First-principles data

With DFT (r2SCAN), we obtain for a Zn atom (bonded to 4 O; 3.71 Å from the defect) at an O vacancy holding two H (charge +2; as one H on metal and a hydroxyl; the missing O was bonded to 2 In, 1 Ga and 1 Zn; nearest metals Ga at 2.0 Å, In at 2.2 Å, Zn at 2.5 Å, In at 2.5 Å and Zn at 3.2 Å) in amorphous-phase InGaZnO4 (remark: such values missed their lab check; a learned potential made the glass; the sign means little, as η is near 1) a ⁶⁷Zn NQCC (C_Q) of -21.6 MHz and a quadrupole asymmetry parameter η of 0.97.